Calculated properties

O-vacancy defect in a-InGaZnO4 cooled at 270 K ps⁻¹ by HSE06 hybrid DFT (remark: a learned potential made the glass; not checked against measurements) => σ over sites of the lowest single-hop barrier for vacancy migration, charge +2 0.32 eV
amorphous SiO2 with an OH coverage of 4.1 nm⁻², etch step (*O)3Si(OH) + HCl(g) → (*O)3SiCl + H2O(g) (HCl replacing OH), four-coordinate silicon site, initial bond distances to oxygen 1.60, 1.63, 1.64 and 1.64 Å, 1.45 nm² cell by ωB97M-V//r2SCAN+rVV10 with a CCSD(T) cluster correction (remark: r2SCAN+rVV10 missed its lab check on barriers; one patch of a glass that a learned potential made; one site of one small amorphous model; the surface is metastable, as it has a lower form) => barrier height measured from the adsorbed state 1.28 eV, transition state energy with respect to the separated reactants 0.95 eV, E_a,rev (from the adsorbed products) 0.84 eV